cubic KRbReBr6 [F-43m, cubic] was studied in PBEsol (remark: not the ground state), where its transverse speed of sound in a polycrystal equals 1.226 km/s, its elastic Debye temperature equals 129.4 K and its hole mass (harmonic mean over directions) equals 1.649 m_e.
The (110) surface of Ra2SrPtO6 [Fm-3m] (9.1 Å film) was studied in HSE03, where its density of states within about 0.2 eV of the Fermi level equals 0.342 states/eV per atom.
Ca2ScPd3 [P4/mmm] was studied in r2SCAN, where its calculated band gap equals 0.00 eV.
Within PBEsol, monoclinic Ag2ZnTiSe4 [C2, monoclinic] is found to have a volume of 24.2 Å³/atom.
monoclinic La6GeTe3S2(010) [C2/m, monoclinic] (film thickness 6.4 Å) was studied in HSE06, where its density of states within about 0.2 eV of the Fermi level equals 0.353 states/eV per atom.
Within PBEsol, tetragonal Co2NiCu2(110) [I4mm, tetragonal] (film thickness 6.9 Å) is found to have a work function of 4.78 eV.
monoclinic Mo2STeSe2 [Pm, monoclinic] was studied in r2SCAN+rVV10, where its volume equals 21.6 Å³/atom.
Within HSE06+D3(BJ), Hf3Zr2Se7Te3 [P3m1] is found to have a density of states within about 0.4 eV of the Fermi level of 0.143 states/eV per atom.
Within GAM, Y4InGaO [Pm] is found to have a density of states within about 0.4 eV of the Fermi level of 0.748 states/eV per atom.
P_O (next to 3 Nb) in R-niobium pentoxide (substituted fraction x = 1/30) was studied in DSH, where its calculated widest gap near the Fermi level equals 2.979 eV, its calculated gap between filled and empty levels equals 2.979 eV, its net spin moment of the cell equals 1 μB and its largest spin moment on one atom equals 0.524 μB. When undoped Nb2O5 (phase not stated) is measured, the band gap is 3.49 eV.
Within mBEEF, tetragonal Hf3Zn2In [P4/mmm, tetragonal] (remark: doubtful: it includes the strain energy of another functional's geometry) is found to have an energy of formation of -0.22 eV/atom.
A (11-20)-cut slab of Y4PdCu2Zn (t_film ≈ 7 Å, surface ∥ parent {110}_cubic, outermost Cu → Li) was studied in HSE06, where its net moment equals 0.17 μB/atom.
Within PBEsol, Bi_S (site 1 of 2) in monoclinic SrCa5S6 [C2/m, monoclinic] (substituted fraction x = 1/18) is found to have a substitution energy of 4.75 eV.
Within HSE06, Al4Si [I4/m] (remark: doubtful: it includes the strain energy of another functional's geometry) is found to have an energy of formation of 0.11 eV/atom.
A (10-10)-cut slab of platinum (≈10 Å thick, Pt → Ag substitution at the outermost Pt sites) was studied in HSE06, where its density of states within about 0.2 eV of the Fermi level equals 0.393 states/eV per atom.
Y_Pd[0] (next to 8 Au and 4 Pd) in monoclinic YPd3Au4 [C2/m, monoclinic] (calculated in a cell of 32 atoms) was studied in r2SCAN+SOC, where its density of states within about 0.4 eV of the Fermi level equals 0.408 states/eV per atom.